- Sn$_2$GeSiO$_8$ in P2/m, no. 10, (001) biaxial strain, ε = +3%: DFT (PBE) electron effective mass m* 0.21 m_0
- zhangpeishanite (BaFCl), uniaxially strained by +1% along [110], zero transverse strain: AM05 electron effective mass m* 0.56 m_0
- Zn4S3Se in P3m1, +2% uniaxial strain along [0001], other dimensions held: DFT (PBE) electron effective mass m* 0.16 m_0
- SnGeSe2 in Pmc21, +1% biaxial strain in the (001) plane: DFT-LDA (remark: doubtful) electron effective mass m* 0.29 m_0
- MoW$_2$S$_4$Se$_2$ in P3m1, no. 156, uniaxial [0001] strain of +1%: GFN1-xTB (tight binding) electron effective mass m* 0.84 m_0
- CaCsH$_3$ in Pm$\bar{3}$m, no. 221, +2% biaxial strain parallel to (111), zero out-of-plane strain: DFT (PBEsol) electron effective mass m* 0.44 m_0
- AlGa$_2$PAs$_2$ in I$\bar{4}$m2, no. 119: r2SCAN meta-GGA (remark: doubtful) electron effective mass m* 0.11 m_0
- ZrBr4 in P2/c, on the lattice of ZrCl4: r²SCAN+D3(BJ) (remark: doubtful: the result may have an error that comes from the set-up or the analysis) electron effective mass m* 1.32 m_0
- Al$_2$GaInO$_6$ in R3, no. 146, +2.4% biaxial strain parallel to (0001), zero out-of-plane strain: DFT (PBE) electron effective mass m* 0.26 m_0
- MgGeN$_2$ in P3m1, no. 156: r2SCAN meta-GGA electron effective mass m* 0.16 m_0
- ordered W$_{0.25}$Mo$_{0.75}$O$_3$ in Pm, no. 6: rev-vdW-DF2 electron effective mass m* 0.88 m_0
- ordered Mg$_{0.25}$Zn$_{0.75}$O in Pmm2, no. 25: PBE+U electron effective mass m* 0.26 m_0
- calcite-type GaBO3 in R-3c: DFT (PBEsol) electron effective mass m* 0.57 m_0
- CaSO$_4$ in F$\bar{4}$3m, no. 216, pressure: 3 GPa: SCAN (remark: doubtful: the differences between the cells may be largely numerical noise or rounding) electron effective mass m* 0.72 m_0
- 2H-GaCuO$_2$ in P6$_3$/mmc, no. 194, (0001) biaxial strain, ε = +3%: DFT (PBEsol) electron effective mass m* 0.45 m_0
- ScSbSe2Te in R3m: MS2 electron effective mass m* 1.02 m_0
- LuScMgO$_4$ in I4mm, no. 107: DFT (PBE) electron effective mass m* 0.81 m_0
- gray selenium (Se): PBEsol+D3(BJ) electron effective mass m* 0.08 m_0
- ScIn2AlO6 in Cm: r²SCAN+D3(BJ) electron effective mass m* 0.34 m_0
- VTaO$_5$ in P2/m, no. 10: r2SCAN meta-GGA (remark: doubtful) electron effective mass m* 0.72 m_0
- Al$_4$GeSiS$_{10}$ in Pmn2$_1$, no. 31: DFT-LDA electron effective mass m* 0.32 m_0
- Mg4HfSiO8 in F-43m: DFT (PBEsol) electron effective mass m* 0.38 m_0
- Sn$_2$CSiO$_8$ in C2, no. 5, (100) biaxial strain, ε = +2%: PBEsol+D3(BJ) electron effective mass m* 0.67 m_0
- ordered Sn$_{0.5}$Si$_{0.5}$C in P$\bar{4}$m2, no. 115, uniaxial [100] strain of -0.8%: DFT (PBE) electron effective mass m* 0.31 m_0
- cubic perovskite CsCdF3: r2SCAN meta-GGA electron effective mass m* 0.42 m_0
- MoW$_2$O$_9$ in Cmmm, no. 65: DFT (PBE) (remark: doubtful: the gap is so narrow that the bands may be inverted) electron effective mass m* 0.23 m_0
- SnMnCs$_2$Te$_4$ in Fddd, no. 70: BLYP electron effective mass m* 0.31 m_0
- Zn$_5$CdMg$_2$Se$_8$ in R3m, no. 160, (0001) biaxial strain, ε = -3%: MS2 electron effective mass m* 0.13 m_0
- In$_2$O$_3$ in R$\bar{3}$, no. 148, [0001]–[11$\bar{2}$0] shear strain: +5.4%: BLYP+D3(BJ) electron effective mass m* 0.14 m_0 [experimental value: unstrained In2O3 (Ia-3): electron mass = 0.3 m_e (crystalline)]
- CaCdMg$_2$Te$_4$ in Cm, no. 8: PW91 electron effective mass m* 0.18 m_0
- YLiSeTe in P3m1, no. 156: LAK electron effective mass m* 0.59 m_0
- HfMgSi$_2$O$_7$ in C2, no. 5, (010) biaxial strain, ε = -2.4%: r²SCAN+D3(BJ)-ATM electron effective mass m* 0.84 m_0